Calculated properties

We ran r2SCAN+rVV10 on a surface O atom (bonded to 2 Ru, and to Si of the adsorbate; 0.6 Å above the adsorbate-free surface's top heavy atom) beside reacted SiMeCl3 (split into CH3ClSi (on O and Ru) and 2 × Cl (on Ru)) on 0.25 ML O(hcp)/Ru(0001)-(2×2) (adsorbed at an areal density of 0.99/nm²) (remark: other products may be lower) and found that its shortest bond length O-Ru is 2.14 Å, its longest bond length O-Ru is 2.30 Å and its bond length O-Si (to the adsorbate) is 1.66 Å.